Crystal  Space group  System  Theory  Remark  Result
ZrO2  #137  substitutional Re on the Zr site (Re_Zr)  HSE06 hybrid DFT  -  highest thermodynamically stable charge state 3 e; minimum stable charge state -1 e
YAG (Y3Al5O12)  #230  interstitial Zn (Zn_i)  r2SCAN with HSE06 band edges  a further charge may be stable; a lower state may be missing  highest thermodynamically stable charge state 2 e; minimum stable charge state 0.00 e
1T-HfS2  #164  interstitial F (F_i)  r2SCAN+rVV10 with HSE06 band edges  a lower state may be missing  highest thermodynamically stable charge state 1 e; minimum stable charge state -1 e
Zn2SnO4  #91  substitutional Sr on the Sn site (Sr_Sn)  r2SCAN with HSE06 band edges  a further charge may be stable  highest thermodynamically stable charge state 0.00 e; minimum stable charge state -2 e
β-Ga2O3  C2/m  interstitial Ar  r2SCAN with HSE06 band edges  the carriers may be the host's own; a lower state may be missing; the guest may have taken a host atom's site  highest thermodynamically stable charge state 2 e
c-BN  -  substitutional Y on the B site (Y_B)  r2SCAN with HSE06 band edges  -  highest thermodynamically stable charge state 1 e; minimum stable charge state 0.00 e
cubic AlP  -  interstitial B (B_i)  HSE06 hybrid DFT  a lower state may be missing; this method missed its lab check  highest thermodynamically stable charge state 3 e; minimum stable charge state -1 e
rutile MgF2  -  interstitial Zn (Zn_i)  r2SCAN with HSE06 band edges  a further charge may be stable; a lower state may be missing; the guest may have taken a host atom's site  highest thermodynamically stable charge state 2 e
rhombohedral YOF  #166  substitutional Si on the Y site (Si_Y)  r2SCAN with HSE06 band edges  a charge may not be stable; a further charge may be stable; this method missed its lab check  highest thermodynamically stable charge state 1 e; minimum stable charge state -1 e
2H-WS2  P63/mmc  Be on W's site  r2SCAN+rVV10 with HSE06 band edges  -  highest thermodynamically stable charge state 0.00 e
bixbyite In2O3  #206  substitutional Ba on the In site (Ba_In), on the 8a site with 6 O neighbours at a mean 2.18 Å  HSE06 hybrid DFT  a lower state may be missing; a further charge may be stable; not checked against measurements  highest thermodynamically stable charge state 3 e; minimum stable charge state -1 e
ZnO  -  substitutional Ce on the Zn site (Ce_Zn)  HSE06 hybrid DFT  a further charge may be stable; not checked against measurements  highest thermodynamically stable charge state 2 e; minimum stable charge state 0.00 e